Computed values

CH2C(O)CHCC adsorbate on CoSi2(111), Si-terminated; rev-vdW-DF2; shortest adsorbate-to-substrate C–Si bond distance: 1.79 Å; shortest adsorbate-to-substrate C–Co bond distance: 2.02 Å; shortest adsorbate-to-substrate O–Si bond distance: 1.78 Å; shortest adsorbate-to-substrate O–Co bond distance: 2.04 Å; longest C–C bond in the adsorbed species: 1.47 Å; longest C-H bond length in the adsorbate: 1.10 Å